PET-OMat-S (machine-learned potential) predicts that the Ge_N defect (site 3 of 3) in Y2C3N6 (space group C2/m) (1 in 18) has a substitution energy of 5.69 eV.